| formula | space group | system | theory | remark | isotropic part of the ¹⁷O hyperfine tensor [MHz] | ¹⁷O dipolar hyperfine coupling T (A∥ = a_iso + 2T) [MHz] |
|---|---|---|---|---|---|---|
| monoclinic HfO2 | P21/c | Lu on Hf's site next to W on Hf's site, charge -1, spin 1, about C1 symmetry, nucleus: O with 2 Hf at 2.04 to 2.10 Å and 1 W at 2.07 Å, 2.07 Å from the atom with the most spin | r²SCAN on HSE06 geometries | in a test radical the isotropic part was over 25% off the all-electron value | -2.22 | -2.71 |